DFT results

Compound	Symmetry	Case	Theory	Substitution energy E_sub [eV]
Mg3Zn5O8	Pm	La substituting for Mg (site 2 of 3), 1 in 6	PET-OMat-S (machine-learned potential)	-0.2